First-principles data

Mn substituting for Ni at the coincidence interface of NiAl(110) with two sheets of graphene, one solute atom per 1.04 nm², matched at 9:20 surface cells, rotated by 30°, graphene strained by 0.8% and -1.2% / rev-vdW-DF2 (remark: not checked against measurements; an idealized interface, with no sites tried inside the graphene) / segregation energy from a substitutional site in bulk NiAl (negative if bound) (most stable site) -0.14 eV